DFT results

OFR2 predicts that a lead-for-aluminum substitution (PbAl) (3-fold site) in intermetallic Sr5Al5Sn [P-6m2] (1-in-20 replacement) (remark: doubtful: it includes the strain energy of another functional's geometry) has a ΔE_sub of -0.40 eV.

r²SCAN+SOC predicts that a thallium-for-indium substitution (TlIn) (3-fold site) in indium sulfide In2S [R-3m] (1-in-16 replacement) has a ΔE_sub of 0.19 eV.

hybrid DFT (HSE06) predicts that a selenium-for-tellurium substitution (SeTe) in AgAl3As2Te2 [P-4m2] (1-in-8 replacement) (remark: doubtful: it includes the strain energy of another functional's geometry) has a ΔE_sub of -0.58 eV.

hybrid DFT (HSE06) predicts that a hydrogen-for-oxygen substitution (HO) in YAuOSe [Cmme] (1-in-8 replacement) (remark: doubtful: it includes the strain energy of another functional's geometry) has a ΔE_sub of 5.16 eV.